Computed values

According to DFT (PBE), In2SiGeO7 (space group Cm, monoclinic) (remark: doubtful: it includes the strain energy of another functional's geometry) has a mixing energy relative to In2Si2O7 and In2Ge2O7 in the C2/m structure of 4.340 meV atom⁻¹.